DFT results

When an N atom (bonded to N and 3 Ti of the surface) of adsorbed atomic N on TiN(111), with a full layer of NH in the places of the next N (coverage 1.08 per nm²) is calculated with RPBE ΔSCF on r2SCAN+rVV10 geometries (remark: its lab check passed, but had no case like this; an idealized termination; a bond of the surface opens), the N 1s binding energy (referenced to the Fermi level, calibrated to one measured line) is 397.45 eV and the N 1s binding energy shift relative to the substrate peak is 0.23 eV.
When Zr-doped Cu(100) (one substitutional dopant, site 5.4 Å below the surface) is calculated with BEEF-vdW on rescaled rev-vdW-DF2 geometries (remark: the same calculation in rev-vdW-DF2 missed its lab check on pure metals), the Zr-for-Cu substitution energy vs. solid zirconium and copper is 0.32 eV.